First-principles data

* Fm-3m CeO2(111) on Fm-3m BaSe(100): r2SCAN+rVV10 ideal work of separation 0.526 J/m2, smallest cross-interface atomic separation 2.68 angstrom, interfacial dipole shift 0.328 eV
* cubic YH₂(110)/tetragonal TiAl₃(112) interface: r2SCAN+rVV10 ideal work of separation 1.57 J/m2, smallest cross-interface atomic separation 2.15 angstrom, V_CPD -2.51 eV
* Fm-3m ScSb(100) on I4/mcm TiSb2(110): r2SCAN+rVV10 ideal work of separation 1.03 J/m2, smallest cross-interface atomic separation 2.81 angstrom, V_CPD -0.493 eV
* rhombohedral Ti₅Al₂C₃(0001)/monoclinic HfSe₃(001) interface: r2SCAN+rVV10 (remark: this method failed a lab check: work of separation) ideal work of separation 3.14 J/m2